crystal & space group & case & functional & result & observed \\
\hline
tetragonal Ag$_{7}$Cu & I4/mmm, No. 139 & - & r2SCAN & electronic DOS in a window of about ±0.4 eV centered on the Fermi energy 0.266 states/eV per atom & - \\
monoclinic ordered InAs$_{0.4}$Sb$_{0.6}$ & Cm, No. 8 & (010) surface, 6.7 Å film & HSE06 & calculated band gap 0.8 eV & bulk InAs0.4Sb0.6 (alloy, F-43m): optical gap = 0.1 eV (298 K, approximate composition of gap minimum; may be raised by Moss-Burstein shift, optical absorption) \\
tetragonal Hf$_{2}$Si & I4/mcm, No. 140 & substitutional Nb on the Hf site (Nb$_{Hf}$), 6.25% Nb & SCAN & electronic DOS in a window of about ±0.4 eV centered on the Fermi energy 0.412 states/eV per atom & - \\
monoclinic Pd$_{4}$Au$_{3}$In$_{2}$ & C2/m, No. 12 & - & r2SCAN+rVV10 & electronic DOS in a window of about ±0.2 eV centered on the Fermi energy 0.301 states/eV per atom & - \\